Task: estimate the CCSD(T)//ωB97X-D3(BJ) result for the gas-phase dissociative ionization e⁻ + InH2(tBu) → InH2 + tBu⁺ + 2 e⁻ (remark: not checked against measurements).
Answer: thermochemical reaction threshold ΔE(0 K) 9.10 eV

Task: estimate the HSE06-D3(BJ)//r2SCAN+rVV10 result for the reaction Si-H* + BuSH → Si-SBu* + H2 (BuSH = butanethiol) on Si0.5Ge0.5(100)-(2×1), with one H on each dimer atom (1.22 nm² cell) (remark: r2SCAN+rVV10 missed its lab check on barriers; one random arrangement of the alloy).
Answer: reaction barrier from the adsorbed state 1.61 eV and E_TS relative to the separated reactants 1.12 eV

Q: What does HSE06-D3(BJ)//r2SCAN+rVV10 give for the reaction SiH2I2(g) → SiH2I* + I* (dissociative adsorption) at two bonded surface atoms (bare Ge and bare Ge) on hydrogen-passivated germanium (110) surface outside the reaction site (1.36 nm² slab cell) (remark: not checked against measurements)?
A: The energy of adsorption before reaction, with negative values for bound states is -0.80 eV and the energy of reaction, from isolated reactants to product is -2.45 eV.

Task: estimate the B3LYP-D4/C-PCM result for the seventh transition state in the aqueous cleavage of the Si-N bond of Si(NH2)2F-NHSiH3 (a cluster model of silicon nitride) by acid hydrolysis with H3O⁺ (6 further explicit waters, etchant at 1 mol/L, associative path; at this point: Si-N breaks).
Answer: Si–N(leaving group) distance 2.978 Å and magnitude of the imaginary wavenumber 168 cm^-1

Task: estimate the harmonic transition-state theory on r2SCAN+rVV10//rev-vdW-DF2 result for the elementary step CH₂CC* + * → CHCC* + H* on Ni(111) (remark: the same calculation in rev-vdW-DF2 missed its lab check on barriers).
Answer: log10 of the rate constant of the forward reaction in s⁻¹ at 200 °C 3.9, log10 of the rate constant of the forward reaction in s⁻¹ at 300 °C 5.5, log10 of the rate constant of the forward reaction in s⁻¹ at 400 °C 6.6 and 300 °C reverse rate constant per site at unit coverages, log10(k/s⁻¹) 6.9

Task: estimate the RPBE//r2SCAN+rVV10 result for initially bare wurtzite ZnO(10-10), after adsorbing 4.5 H per nm² (1.34 nm² cell).
Answer: change in vacuum level on surface modification, aligned to the potential in the slab interior -0.69 eV

Task: estimate the B2GP-PLYP-D3(BJ)//ωB97X-D3(BJ) result for the gas-phase dissociative ionization e⁻ + SiH3(NMe2) → SiH2(NMe2)⁺ + H + 2 e⁻ (remark: not checked against measurements).
Answer: thermochemical reaction threshold ΔE(0 K) 9.87 eV

Q: What does ωB97M-V//ωB97X-D3(BJ) give for the gas-phase dissociation BCl(AsH3)⁻ (rearranged) → BCl⁻ + AsH3 (remark: not checked against measurements)?
A: The dissociation energy (T = 0 K) is 3.18 eV.

Q: What does r2SCAN+rVV10 give for rocksalt-structured Al₀.₆₇Sc₀.₃₃N with substitutional In at a cation fraction of 8.33% (0 GPa, Al₂₈Sc₁₆In₄N₄₈ quasirandom supercell, single configuration) (remark: this method missed its lab check)?
A: The total energy relative to the wurtzite structure is 147.8 meV per formula unit.

Task: estimate the B3LYP-D4/C-PCM with no outer waters result for the uncharged aqueous species [Cd(C₂O₄)(H₂O)₄] (octahedral, singlet, ligand bound by 2 carboxyl O; ligand, in any protonation state: oxalate).
Answer: cadmium–carboxyl oxygen bond length 2.274 Å, shortest Cd–OH2 bond length 2.342 Å and maximum Cd–O distance to coordinated water 2.377 Å

Task: estimate the ωB97M-V//ωB97X-D3(BJ) result for gaseous CuCp(NCMe) (name: (acetonitrile)(cyclopentadienyl)copper).
Answer: proportion of C 2p character in the vertically ionised molecular orbital 75 %, proportion of Cu 3d character in the vertically ionised molecular orbital 23 % and root-mean-square orbital radius r_rms of the electron removed by vertical ionization 1.9 Å

Q: What does DFT-LDA give for Pca2_1 Hf₀.₅Zr₀.₅O₂:Y with 6.25% Y on the cation sublattice and 1.56% compensating plus 3.12% uncompensated V_O on the O sublattice (fully relaxed, one Hf₁₅Zr₁₅Y₂O₆₁ special quasirandom structure (SQS), single-domain, x_1 along the long axis and x_3 along P, with P referenced to fluorite) (remark: not checked against measurements)?
A: The piezoelectric constant e33 is -1.88 C/m², the piezoelectric constant e31 is -0.74 C/m², the piezoelectric constant e32 is -1.43 C/m², the piezoelectric constant e15 is -0.09 C/m² and the piezoelectric constant e24 is 0.69 C/m².

Task: estimate the r2SCAN+rVV10 result for wurtzite-structure GaN containing 33.3 at.% zinc and 16.7 at.% tantalum relative to total cations (0 GPa, Ga₂₄Zn₁₆Ta₈N₄₈ quasirandom supercell, single configuration) (remark: not checked against measurements).
Answer: a lattice parameter 3.259 Å and c lattice parameter 5.206 Å

Task: estimate the rev-vdW-DF2 result for the decomposition of adsorbed Ta(CH₃O)₃(NH₂) to adsorbed Ta(CH₃O)₃(NH) and adsorbed H on the nitrogen-terminated (10-11) face of ε-TaN (remark: this method puts whole depositions too far uphill).
Answer: surface reaction energy ΔE, each adsorbate in its own cell -0.90 eV

Q: What does r2SCAN meta-GGA give for a-Ti₃₅Si₂₂N₄₃ (no spin polarization, coordination shell cut off at Σr_cov + 0.45 Å) (remark: a learned potential made the glass)?
A: The average number of Si neighbors per Ti atom is 2.64 and the Ti-Ti partial coordination number is 6.72.

Q: What does optB88-vdW//rev-vdW-DF2 give for RhCl(CO)2 adsorbed on Rh(111) precovered with 4.0 NH per nm² (1.01 nm² cell) (remark: the same calculation in rev-vdW-DF2 missed its lab check on clean surfaces)?
A: The adsorption energy ΔE_ads (exothermic negative) is -3.43 eV and the change in adsorption energy relative to the clean surface (positive = weaker binding) is 0.10 eV.

Task: estimate the r2SCAN meta-GGA result for an O atom (bonded to 2 In and 1 Ga; 3.18 Å from the defect) at an O vacancy holding one H (charge -1; as H on metal; the missing O was bonded to 3 In and 1 Zn; nearest metals In at 1.9 Å, In at 2.2 Å, In at 2.2 Å, In at 2.4 Å and Zn at 2.9 Å) in amorphous In-Ga-Zn oxide (In:Ga:Zn = 4:2:3) (remark: not checked against measurements; a learned potential made the glass; it may ionize in a larger cell; metals trap two of the electrons, and in HSE06 such forms are almost never as stable as charge +1; without the cell's charged background, about 0.2 eV higher per unit of positive charge; with the core hole its sign may differ).
Answer: O 1s binding energy shift in the initial-state approximation, relative to the O mean in the pristine film -0.76 eV and initial-state chemical shift of the O 1s XPS binding energy from the same atom's defect-free value -0.47 eV

Q: What does r2SCAN-D4//PBE0-D3(BJ) give for the gas-phase reaction SiI(CH3)3 → Si(CH2)(CH3)2 + HI (remark: not checked against measurements)?
A: The ΔH_rxn at 298 K is 310.7 kJ mol⁻¹.

Q: What does r2SCAN+rVV10//rev-vdW-DF2 give for the elementary step CHCHCHCHCC* + * → CCHCHCHCC* + H* on Mo(111) (remark: the same calculation in rev-vdW-DF2 missed its lab check)?
A: The transition-state energy relative to the adsorbed reactant is 0.19 eV.

Q: What does r2SCAN+rVV10 give for the reaction Hf(MeCp)2Me(OMe) → Hf(MeCp)2(OMe)* + Me* (Hf(MeCp)2Me(OMe) = methoxo(methyl)bis(methylcyclopentadienyl)hafnium) at a full inhibitor layer of 3-hexyne (bound by hexyne → C6H9* + ½ H2; 3.4 per nm²) on bare W(110) surface (lateral cell area: 1.48 nm²)?
A: The interatomic distance between the reacting hafnium and carbon atoms at the transition state is 3.35 Å and the interatomic distance between the reacting carbon and tungsten atoms at the transition state is 3.11 Å.

Q: What does transition-state theory on rev-vdW-DF2//r2SCAN+rVV10 give for the reaction Ru(tmm)(CO)3 → Ru(tmm)(CO)2* + CO (Ru(tmm)(CO)3 = tricarbonyl(trimethylenemethane)ruthenium) at a full inhibitor layer of butanoic acid (bound by nPrCOOH + OH* → C4H7O2* + H2O; 3.4 per nm²) on amorphous SiO2 with 4.1 OH per nm² (1.45 nm² cell, gas at 10 Pa) (remark: not checked against measurements; an unconfirmed saddle; one patch of a glass that a learned potential made; the slab has a lower form; with estimated vibrations)?
A: The Arrhenius activation energy at 250 °C, relative to the adsorbed state is 2.05 eV, the common logarithm of the forward reaction rate coefficient (per second, from the adsorbed state) at 250 °C is -7.8, the log10 of the reverse rate constant in s⁻¹ at 250 °C is 12.0 and the decadic logarithm of the reaction probability per incident molecule at 250 °C is -20.4.

Task: estimate the HSE06 hybrid DFT result for the Σ31 (651)[-111] symmetric tilt grain boundary in diamond-cubic Si (remark: not checked against measurements; may depend on the cell's size).
Answer: excess energy of the grain boundary per unit area 0.593 J m⁻²

Task: estimate the RPBE result for the Si adatom on the Si-terminated (001) surface of I4/mmm Pt₂Si (unreconstructed, termination with the lowest surface energy) (remark: the same calculation in r2SCAN missed its lab check on pure metals' adatoms; this ideal face wouldn't be stable in equilibrium).
Answer: diffusion barrier E_m 0.19 eV and activation energy Q for diffusion, formation plus migration, at exact stoichiometry and 300 °C 2.00 eV

Q: What does r2SCAN + T-matrix and Boltzmann transport give for Cd on Al's site in wurtzite AlN (P63mc) (charge -1, no free-carrier scattering, 1e20 defects/cm³, averaged over directions) (remark: this method missed its lab check on dopants that give free carriers; the defect's scattering is probably a little low)?
A: The lattice thermal conductivity at 300 K with defect scattering from force-constant changes only is 210 W/(m K).

Q: What does r2SCAN + a Boltzmann size-effect model give for NiZnSb (F-43m) ((111) top surface, current in that plane and perpendicular to [10-1], single crystal with fully diffuse surfaces) (remark: not checked against measurements; its bulk resistivity comes from a calculation that missed its lab check)?
A: The ρ_film (5 nm, 295 K) is 19.3 μΩ cm, the ρ_film (10 nm, 295 K) is 13.4 μΩ cm and the ρ_film (20 nm, 295 K) is 10.3 μΩ cm.

Task: estimate the LAK result for Si on Al's site in a stack of amorphous Al2O3 between Mo(110) electrodes with 6.2 more O per nm² (2.9 Å from the electrode's outer plane at interface 1, at a site bonded to 5 O, 8.9×10¹³ per cm²) (remark: one site in one model; includes another atom's leaving its site; includes a wider rearrangement of the stack; not checked against measurements).
Answer: formation energy at the electrode's Fermi level (against Si and fcc Al) 0.53 eV

Q: What does a collision-limit estimate on PBE0-D3(BJ) give for the gas-phase reaction AlMeCl2(py) → AlMeCl2 + pyridine (py: pyridine) (remark: not checked against measurements)?
A: The log10(k∞,max/s⁻¹) at 200 °C is 2.2, the log10(k∞,max/s⁻¹) at 300 °C is 5.1 and the log10(k∞,max/s⁻¹) at 400 °C is 7.0.

Task: estimate the PBE0-D3(BJ)/SMD//B3LYP-D4 with 12 explicit outer waters result for the reaction of [Zr(OH)₄(H₂O)₂] with HCO₃⁻ and H⁺ in water to give [Zr(CO₃)(OH)₂(H₂O)₃] and H₂O (ligand, in any protonation state: carbonate) (remark: not checked against measurements, and ωB97M-V/SMD's mean absolute error on binding constants is 1.8 log units).
Answer: log10 equilibrium constant (25 °C) 11.2

Task: estimate the r2SCAN-D4/SMD//B3LYP-D4 result for aqueous Ge–H oxidation of germanium, modeled as a Ge(GeH₃)₂F-H cluster, with H₂O₂ as the oxidant (microsolvated by 3 additional H2O, c(etchant) = 1 mol/L, oxidation in multiple steps) (remark: this method missed its lab check; ωB97M-V's barriers for Ge and SiGe are far above those from measured etch rates).
Answer: Gibbs energy of activation at 25 °C taken as the largest increase from the reactants or any preceding minimum 103.5 kJ mol⁻¹ and per-bond log10 TST rate (rate in s⁻¹) for 1 M etchant at T = 25 °C -5.3

Q: What does LAK ΔSCF on r2SCAN geometries give for a Ga atom (with a share of the trapped electrons; neighbours O at 1.85, 1.91 and 1.93 Å; nearest metal In at 2.60 Å; 2.54 Å from the defect) at interstitial H (charge -1; as a hydroxyl; nearest metals Ga at 2.5 Å, In at 2.6 Å, In at 2.8 Å, In at 2.8 Å and In at 3.1 Å) in InGaZnO₄ in a low-density amorphous state at 5.24 g/cm³ (remark: not checked against measurements; a learned potential made the glass; metals trap two of the electrons, and in HSE06 such forms are almost never as stable as charge +1; without the cell's charged background, about 0.2 eV higher per unit of positive charge)?
A: The Ga 2p XPS binding energy shift vs. the mean over Ga atoms in the defect-free film is -0.14 eV.

Task: estimate the ωB97M-V//ωB97X-D3(BJ) result for the gas-phase dissociation MnCp2 → MnCp + Cp (remark: not checked against measurements; a ground state's spin is unsure).
Answer: bond dissociation energy at 0 K 3.05 eV

Task: estimate the ωB97X-D3(BJ) result for gaseous tBuF⁺ (doublet, cation of: tert-butyl fluoride).
Answer: lowest net charge of one CH₃ group from Hirshfeld population analysis 0.21 e, most positive Hirshfeld fragment charge of any CH₃ unit 0.37 e, Hirshfeld partial charge on the carbon bearing no hydrogen 0.20 e, q_Hirshfeld(F) 0.02 e, lowest integrated Hirshfeld spin density on a single CH₃ group 0.09 and max. Hirshfeld spin population per CH₃ group 0.50